Simulation summary

Crystal; Symmetry; System; Functional; Remark; Result
Ti₂PbSrO₆; P4/mmm, tetragonal; -0.5% biaxial strain in the (001) plane; r²SCAN; -; "strain energy per atom 0.814 meV atom⁻¹; average in-plane stress (tensile positive) -1.887 GPa"
HfCo2PdSi4; Pm; -; PW91; -; theoretical energy band gap 0.00 eV
titanium monosilicide (TiSi); Cmmm, orthorhombic; -3% uniaxial strain along [001]; LDA; -; "average DOS within approximately ±0.2 eV of the Fermi level 0.546 states/eV per atom; strain energy per atom 8.400 meV atom⁻¹; tension-positive uniaxial stress -6.217 GPa"
4H-carborundum; -; started as P63mc; PBEsol; doubtful: it includes the strain energy of another functional's geometry; total energy with respect to the P3m1 structure -0.39 meV atom⁻¹
Hf₂ZrSr₃O₉; P4/mmm, tetragonal; -1.5% biaxial strain in the (001) plane; PBE0@PBE; -; theoretical smallest valence-to-conduction band gap at the same k-point 6.414 eV
Sn₇Ge; P4̄3m, cubic; -0.75% biaxial strain in the (110) plane; GFN1-xTB (tight binding); -; average volume per atom 32.4 Å3/atom
Li3TaTe4; Pm-3m; -; PBEsol; -; "density ρ 5.949 g/cc; mean nearest-neighbour distance 2.918 Å; cell length a 5.836 Å; average distance from the Ta site to its 6 nearest neighbors 2.918 Å"
Sn₃ZrS₈; Pm, monoclinic; -; rev-vdW-DF2; -; average distance from the Zr site to its 6 nearest neighbors 2.582 Å